amorphous In-Ga-Zn-O (In:Ga:Zn = 1:1:2), O atom (bonded to 1 In, 1 Ga and 2 Zn; to 1 In, 1 Ga and 1 Zn without the defect; 3.96 Å from the defect) at an O vacancy holding two H (charge +2; as one H on metal and a hydroxyl; the missing O was bonded to 2 In and 2 Zn; nearest metals In at 2.0 Å, Zn at 2.5 Å, In at 2.8 Å, Zn at 3.1 Å and Zn at 3.5 Å); LAK on r2SCAN geometries (remark: such values missed their lab check; a learned potential made the glass); oxygen-17 quadrupolar coupling C_Q: -2.53 MHz
amorphous InGaZnO4 generated with a cooling rate of 270 K/ps, O atom (bonded to 3 In and 1 Ga; 3.34 Å from the defect) at an O vacancy holding one H (charge +1; as H on metal; the missing O was bonded to 2 In and 1 Ga; nearest metals Ga at 1.9 Å, In at 2.3 Å, In at 2.6 Å, Zn at 2.8 Å and In at 3.1 Å); LAK on r2SCAN geometries (remark: such values missed their lab check; a learned potential made the glass); oxygen-17 quadrupolar coupling C_Q: 1.75 MHz
amorphous In-Ga-Zn-O (In:Ga:Zn = 1:1:4), O atom (bonded to 1 In and 3 Zn; 3.23 Å from the defect) at interstitial H (charge +1; as a hydroxyl; nearest metals Zn at 2.3 Å, Ga at 2.5 Å, Zn at 2.5 Å, In at 2.6 Å and Zn at 2.9 Å); DFT (r2SCAN) (remark: such values missed their lab check; a learned potential made the glass; includes a lasting rearrangement of the glass); oxygen-17 quadrupolar coupling C_Q: 1.38 MHz; η (EFG): 0.89
amorphous Ga2O3, O atom (bonded to 3 Ga; 2.60 Å from the defect) at interstitial H (charge -1; as H on metal; nearest metals Ga at 1.5 Å, Ga at 2.9 Å, Ga at 2.9 Å, Ga at 3.0 Å and Ga at 3.0 Å); HSE06 on r2SCAN geometries (remark: such values missed their lab check; a learned potential made the glass; usually not the lowest form at this charge; includes a lasting rearrangement of the glass); oxygen-17 quadrupolar coupling C_Q: 6.64 MHz